r2SCAN+rVV10//rev-vdW-DF2 predicts that *Al(CH₃)₂Cl₂ + *RuCl₃ → *Ru(CH₃)Cl₃ + *Al(CH₃)Cl₂ on the mixed Al/Ru-terminated RuAl(110) surface (remark: the same calculation in rev-vdW-DF2 missed its lab check; a bond is so stretched that an adsorbate may be little more than its pieces; close to its periodic image, so may depend on the cell's size; only an estimate, as no saddle converged; the slab's lower magnetic state isn't used) has an activation barrier from the separately adsorbed reactants of 0.01 eV.
RPBE//rev-vdW-DF2 predicts that the Langmuir–Hinshelwood step Ni(tmeda)Cl₂* + Al(CH₃)₂* → Ni(tmeda)Cl* + Al(CH₃)₂Cl* on Al-terminated Ni₂Al₃(10-11) (tmeda: tetramethylethylenediamine) (remark: a lower path, on which other bonds change too, may exist; a much lower path may exist) has an activation barrier from the separately adsorbed reactants of 1.25 eV.
optB88-vdW//rev-vdW-DF2 predicts that Si₃H₈_ads + F_ads → SiH₃SiH₂SiH₂_ads + HF_ads on the Si-terminated C54-TiSi₂(111) surface pre-covered by 13.2 fluorine atoms per square nanometre (A = 1.36 nm²) (remark: the same calculation in rev-vdW-DF2 missed its lab check on clean surfaces' barriers; the surface itself rearranges; the layer rearranges into a lower form than its reference; it may split as it lands; the layer has a lower arrangement that the search missed; the barrier may be too high, as the path starts above the reactants' lowest state; the search may have missed a lower arrangement of the layer; may include a further rebuilding of the surface; the layer is metastable) has an activation barrier from the separately adsorbed reactants of 2.72 eV.
RPBE//rev-vdW-DF2 gives the reaction ScCp2Cl* + H* → ScCp2* + HCl* on Al/Sc-terminated Al3Sc(111) precovered with 10.3 H per nm² (A = 2.03 nm²) (remark: the saddle has no imaginary mode on a rigid slab) an activation barrier from the separately adsorbed reactants of 1.70 eV.
optB88-vdW//rev-vdW-DF2 predicts that the surface reaction Al(CH₃)₃(ads) + RhCl(CO)₂(ads) → Al(CH₃)₃Cl(ads) + Rh(CO)₂(ads) on Rh(100) (remark: the same calculation in rev-vdW-DF2 missed its lab check; DFT didn't follow the whole path; the top lies below the separated reactants or products) has an activation barrier from the separately adsorbed reactants of -0.07 eV.
r2SCAN+rVV10//rev-vdW-DF2 gives the CCCH₂O* + O* → CCCHO* + OH* step on the (100) surface of Ir (remark: the same calculation in rev-vdW-DF2 missed its lab check) an activation barrier from the separately adsorbed reactants of 1.33 eV.
optB88-vdW//rev-vdW-DF2 gives the reaction Ru(hfac)2(CO)2* + H* → Ru(hfac)(CO)2* + Hhfac* on Ru(0001) precovered with 5.0 H per nm² (1.59 nm² cell, Hhfac: hexafluoroacetylacetone (enol), hfac: hexafluoroacetylacetonate) (remark: the same calculation in rev-vdW-DF2 missed its lab check on clean surfaces' barriers; the layer rearranges into a higher form than its reference, and a lower one may exist; the search may have missed a lower arrangement of the layer; DFT didn't follow the whole path) an activation barrier from the separately adsorbed reactants of 1.20 eV.
RPBE//rev-vdW-DF2 gives the reaction WO2Cl2* + Si* → WO2Cl* + SiCl* on Si-terminated tetragonal WSi2(112) precovered with 12.9 O per nm² (A = 1.24 nm²) (remark: the surface itself rearranges; an adsorbed state may be short-lived; it may split as it lands; the layer rearranges into a higher form than its reference, and a lower one may exist; the barrier may be far too high, as the path may not begin at the reactant's lowest pose; may include a further rebuilding of the surface; only an estimate, as no saddle converged) an activation barrier from the separately adsorbed reactants of 3.82 eV.
optB88-vdW//rev-vdW-DF2 predicts that the SiI* + H* → HI* + Si* step on the Co/Si-terminated (110) facet of CoSi₂ (remark: the same calculation in rev-vdW-DF2 missed its lab check; only an estimate, as no saddle converged) has an activation barrier from the separately adsorbed reactants of 1.59 eV.
r2SCAN+rVV10//rev-vdW-DF2 predicts that the reaction H2O* + O* → 2 OH* on Al-terminated D023-ZrAl3(110) (remark: the same calculation in rev-vdW-DF2 missed its lab check; the barrier may be too low, as DFT didn't follow the whole path) has an activation barrier from the separately adsorbed reactants of 0.26 eV.
rev-vdW-DF2 predicts that dmap* + H₂O₂* → Hdmap* + OOH* on Cu(111) (Hdmap: 1-dimethylamino-2-propanol, dmap: 1-dimethylamino-2-propoxide) (remark: this method missed its lab check; the top lies below the separated reactants or products) has an activation barrier from the separately adsorbed reactants of 0.13 eV.
rev-vdW-DF2 gives the step in which adsorbed MoCl₅ and adsorbed SiI₃ react to give adsorbed MoCl₄ and adsorbed SiClI₃ on Si-terminated Mo₅Si₃(110) (remark: this method missed its lab check; the saddle has no imaginary mode on a rigid slab; further bonds break past the saddle) an activation barrier from the separately adsorbed reactants of 0.96 eV.